DFT results

[r²SCAN-D4//ωB97X-D3(BJ)] gas-phase dissociation Mg(NMe2)(OH) → Mg(NMe2) + OH (remark: not checked against measurements): BDE(0 K) = 4.45 eV
[r²SCAN+rVV10//rev-vdW-DF2] surface reaction CH₃C(O)₂CHC(C)O* + O* ⟶ CH₃C(O)₂CC(C)O* + OH* on the Mo(110) slab (remark: not checked against measurements): energy of reaction with all species adsorbed separately = 1.40 eV
[scalar-relativistic LDA] single gas-phase pair of neutral Ga and Bi atoms, lowest electronic state found, head-on collision, by centre-of-mass energy (remark: not checked against measurements; lacks spin-orbit coupling, which matters here): distance of closest approach r0 at E = 1 eV = 1.913 Å, distance of closest approach r0 at E = 3 eV = 1.818 Å, distance of closest approach r0 at E = 10 eV = 1.636 Å, distance of closest approach r0 at E = 30 eV = 1.417 Å, distance of closest approach r0 at E = 100 eV = 1.157 Å
[ωB97M-V//ωB97X-D3(BJ)] SbFBr₂⁻(g) → SbFBr(g) + Br⁻(g) (remark: not checked against measurements): reaction energy for dissociation at 0 K = 1.46 eV
[ωB97M-V//ωB97X-D3(BJ)] gas-phase dissociation Se(iPr)2 → Se(iPr) + iPr (remark: not checked against measurements): BDE(0 K) = 2.50 eV
[r²SCAN+rVV10] nickel film strained to the in-plane lattice constant of bare, tungsten-terminated WC(0001) (remark: this method missed its lab check on wetting): differential formation energy per atom of monolayer 1, unstrained bulk metal reference (wetting if negative) = -0.15 eV, ΔE per atom for adding monolayer 2 from unstrained bulk metal = 0.41 eV, ΔE per atom for adding monolayer 3 from unstrained bulk metal = 0.61 eV, areal energy cost of depositing the first monolayer from the bulk metal (negative if favorable) = -0.33 J/m^2, average energy per atom to desorb the whole first monolayer as free atoms = 5.00 eV
[DFT-HSE06] C in Fd-3m, Co on C's site, in its lowest form at each charge: formation energy change ΔE_form of the defect in charge state 0 for a -1.5% hydrostatic change in cell volume = 344 meV, formation energy change ΔE_form of the defect in charge state 0 for a +1.5% hydrostatic change in cell volume = -336 meV, change in defect formation energy at -2% biaxial strain in the (001) plane, most favorable orientation, charge state 0 = 652 meV, change in defect formation energy at +2% biaxial strain in the (001) plane, most favorable orientation, charge state 0 = -914 meV, E_form(ε = -1%) − E_form(ε = 0), uniaxial σ ∥ [110], q = 0, lowest-energy orientation = 149 meV, E_form(ε = +1%) − E_form(ε = 0), uniaxial σ ∥ [110], q = 0, lowest-energy orientation = -304 meV
[HSE06 (relaxed in HSE06) + transition-state theory with r²SCAN prefactors] missing oxygen atom in a low-density amorphous InGaZnO₄ network of 5.53 g/cm³, 168-atom sample no. 4 (remark: a learned potential made the glass; not checked against measurements; corrected for the glass's own relaxation): diffusion activation energy of the defect (charge state +2, 100–400 °C) = 1.30 eV, log10 of the Arrhenius prefactor of the diffusivity in cm²/s for charge +2 between 100 and 400 °C = -0.7
[r²SCAN+rVV10] polar orthorhombic (Pca21) Hf0.5Zr0.5O2 with Al on 6.25% of the cation sites and W on 3.12% of the cation sites, stress-free, one quasi-random Zr15Hf14Al2WO64 cell, single domain, axis 1 the long one and 3 along the polarization as counted from fluorite (remark: not checked against measurements): elastic constant C44 = 86 GPa, elastic constant C55 = 76 GPa, elastic constant C66 = 117 GPa
[rev-vdW-DF2] cyclo[C(C(C)(CH₃))CHCHC(CH₃)CHCH]* + O* → cyclo[C(C(C)(CH₃))CHCHC(CH₂)CHCH]* + OH* on Ru(0001) (remark: this method missed its lab check): ΔE‡ from the separately adsorbed reactants = 1.61 eV
[r²SCAN+rVV10] single S atom on free-standing nanoporous graphene (one hexagon of six C atoms removed, 6 pore-edge atoms substituted by N), where it lands (remark: the spin state depends on the k-mesh): total magnetic moment = 1.95 μB
[r²SCAN+rVV10] a free-standing (001) film of 5 cation layers cut from non-polar orthorhombic (Pbcn) Hf0.5Zr0.5O2, indexed on a 5.0 × 5.7 × 5.2 Å cell, Hf and Zr in alternate planes, bare (remark: not checked against measurements): average cation Bader charge in cation layer 1 from the surface (averaged over both surfaces) = 2.60 e, average cation Bader charge in cation layer 2 from the surface (averaged over both surfaces) = 2.67 e, average cation Bader charge in cation layer 3 from the surface (averaged over both surfaces) = 2.68 e
[harmonic transition-state theory on rev-vdW-DF2] the reaction CHCCHCCF2* → CCCHCCF2* + H* on Al-terminated θ-CuAl2(001) (remark: this method missed its lab check on barriers): log10 of the forward rate coefficient in s⁻¹ at 200 °C = -0.3, log10 of the forward rate coefficient in s⁻¹ at 300 °C = 2.1, log10 of the forward rate coefficient in s⁻¹ at 400 °C = 3.7, 300 °C reverse rate constant per site at unit coverages, log10(k/s⁻¹) = 5.6, log10 of the reactive sticking probability at 300 °C = 0.0
[DFT-HSE06] 2H-aluminum nitride, aluminum antisite on the nitrogen site, charge +1, spin 3/2, about C3v symmetry, nucleus: Al with 4 N at 1.85 to 1.95 Å and 1 Al at 2.61 Å, 4.58 Å from the atom with the most spin, mean of 3 alike (remark: the isotropic part lacks core polarization): smallest-magnitude principal value of the ²⁷Al hyperfine tensor = 4.52 MHz, aluminum-27 A-tensor principal value ranked second by magnitude = 4.75 MHz, largest-magnitude principal component of A(²⁷Al) = 6.78 MHz
[PBEsol + Boltzmann transport with electron-phonon scattering] AuCu3-type Pt₃Lu (remark: the same calculation in r2SCAN missed its lab check on Hall coefficients for a constant mean free path): 295 K ordinary Hall coeff. (low field, − for electrons, + for holes) = 2.78 ×10⁻¹⁰ m³/C, lattice-scattering-limited Hall mobility at 295 K = 20 cm²/(V s)
[HSE06 on r²SCAN geometries] amorphous phase of In-Ga-Zn-O with 2:1:3 cation stoichiometry, O atom (bonded to 4 Zn at 1.92 to 2.00 Å), defect-free, quenched sample 2 (remark: such values missed their lab check; a learned potential made the glass): oxygen-17 quadrupolar coupling C_Q = 2.16 MHz
[vdW-DF2] BH₃ adsorbed on the clean W(110) surface, coverage 0.88 per nm², intact (remark: the same calculation in r2SCAN+rVV10 missed its lab check; counts from the monomer, though the vapour can be largely dimers): adsorption energy, defined as E(adsorbate/surface) − E(surface) − E(free adsorbate) = -2.12 eV
[LAK on r²SCAN geometries] amorphous Ga-Zn oxide (Ga:Zn = 2:1), O atom (bonded to 1 Ga and 2 Zn; to 2 Ga and 2 Zn without the defect; 3.99 Å from the defect) at interstitial H (charge -1; as a hydroxyl; nearest metals Ga at 2.5 Å, Ga at 2.5 Å, Zn at 2.9 Å, Ga at 3.0 Å and Ga at 3.2 Å) (remark: such values missed their lab check; a learned potential made the glass; metals trap two of the electrons, and in HSE06 such forms are almost never as stable as charge +1; includes a lasting rearrangement of the glass): oxygen-17 quadrupolar coupling C_Q = 2.03 MHz
[r²SCAN+rVV10] silanol-terminated SiO₂(101) in the α-cristobalite structure, αOH = 4.9 OH/nm² (single silanols only), reaction O-HfBr3* + H2S → O-HfBr2(SH)* + HBr (co-reactant's ligand exchange; following O-H* + HfBr4 → O-HfBr3* + HBr; the grafted Hf is bonded to one O and one OH of the surface), 1.63 nm² cell: Bader charge of the reacting Hf atom at the transition state = 2.45 e, Bader charge of the reacting Br atom at the transition state = -0.44 e, Bader charge of the reacting S atom at the transition state = -0.42 e, Bader charge of the reacting H atom at the transition state = 0.26 e
[harmonic transition-state theory on RPBE//rev-vdW-DF2] the reaction MoBr* → Mo* + Br* on Si-terminated Mo3Si(110): log10 of the forward rate coefficient in s⁻¹ at 200 °C = 1.5, log10 of the forward rate coefficient in s⁻¹ at 300 °C = 3.4, log10 of the forward rate coefficient in s⁻¹ at 400 °C = 4.8, 300 °C reverse rate constant per site at unit coverages, log10(k/s⁻¹) = 12.1
[B2GP-PLYP-D3(BJ)//ωB97X-D3(BJ)] gaseous BHEt, name: ethylhydridoboron (remark: not checked against measurements; a ground state's spin is unsure): adiabatic electron affinity = 0.03 eV, vertical detachment energy (VDE) of the anion = 0.28 eV
[DFT-r2SCAN] Ca and Hf co-doped wurtzite AlN (16.7% and 16.7% of cation sites, respectively), (0001) film at -3% biaxial strain, one quasi-random Al32Ca8Hf8N48 cell (remark: the same calculation in r2SCAN+rVV10 missed its lab check): high-frequency dielectric constant perpendicular to the c axis = 4.94, ε∞,∥ = 5.10
[ωB97M-V//ωB97X-D3(BJ)] gaseous SeCl2, name: selenium dichloride (remark: not checked against measurements): vertical IP = 9.35 eV, IP_ad = 9.24 eV, vertical electron affinity = 0.66 eV, vertical detachment energy (VDE) of the anion = 3.83 eV
[HSE06 on r²SCAN geometries] SiC (silicon carbide) in P6₃mc, #186, Ge substituting for C at the (0001) single Shockley-type stacking fault, (4,2) in Zhdanov notation,, 6H polytype, Zhdanov numbers counted towards the Si face, charge 0 (remark: not checked against measurements): ΔE_seg (site adjacent to the fault plane, nearest position, negative = segregation favored) = 0.005 eV, segregation energy at the lowest-energy site near the fault (negative = bound) = 0.004 eV